| formula | symmetry | system | method | remark | result |
|---|---|---|---|---|---|
| amorphous-phase In<sub>2</sub>O<sub>3</sub> | - | O atom (bonded to 3 In; 3.05 Å from the defect) at interstitial H (charge +1; as a hydroxyl; nearest metals In at 2.7 Å, In at 2.8 Å, In at 3.1 Å, In at 3.2 Å and In at 3.2 Å) | LAK on r2SCAN geometries | such values missed their lab check; a learned potential made the glass; includes a lasting rearrangement of the glass | C_Q(¹⁷O) 4.05 MHz |
| α-quartz SiO<sub>2</sub> | P3<sub>2</sub>21 | (N<sub>O</sub> + Li<sub>i</sub>) complex, charge state 0 | r2SCAN | such values missed their lab check; the frozen core may make Si's shifts 10 to 20% too large | initial-state chemical shift of the silicon 2p binding energy for one atom 1.9 Å from the centre of the defect, referenced to the perfect lattice -0.89 eV; initial-state chemical shift of the silicon 2p binding energy for one atom 2.1 Å from the centre of the defect, referenced to the perfect lattice -1.10 eV; initial-state Si 2p ΔBE referenced to the defect-free host (1 atom, distance to defect center 3.4 Å, algebraic minimum over 2 nonequivalent sites at that distance) 0.05 eV; initial-state Si 2p core-level shift (CLS, binding-energy scale) from pristine bulk for one atom in the shell 3.4 Å from the defect center, higher in value of the shell's 2 site classes 0.50 eV; initial-state chemical shift of the silicon 2p binding energy for one atom 3.6 Å from the centre of the defect, referenced to the perfect lattice 0.31 eV |
| clean Cu(111) | - | reaction Ru(tmm)(CO)3 → Ru(tmm)(CO)2* + CO* (Ru(tmm)(CO)3 = tricarbonyl(trimethylenemethane)ruthenium) at a full inhibitor layer of methanesulfonic acid (bound by MeSO3H → CH3SO3* + ½ H2; 5.4 per nm²), 1.48 nm² periodic slab model | optB88-vdW//r2SCAN+rVV10 | not checked against measurements; a surface atom is drawn up, over an unknown barrier; the inhibitors move aside, over an unknown barrier; the reference layer relaxed to a lower form | adsorbed-product state energy with respect to the isolated reactants 0.79 eV |
| threefold-coordinated Ga with a dangling bond, bonded to two As and one O, near the interface of Al<sub>2</sub>O<sub>3</sub> on the cation-terminated In<sub>0.5</sub>Ga<sub>0.5</sub>As(001) surface | - | 0.5 Å into the In0.5Ga0.5As from interface 2, the lower cation-terminated (001) face of In0.5Ga0.5As against Al2O3, total charge 0, reaction: Ga-H + HF → Ga-F + H2 | HSE06 + transition-state theory with a kT/h prefactor | one path at one site in one model; not checked against measurements | log10(k<sub>rev</sub>/s⁻¹) with zero-point energy correction at 125 °C 2.3; log10(k<sub>rev</sub>/s⁻¹) with zero-point energy correction at 400 °C 6.9 |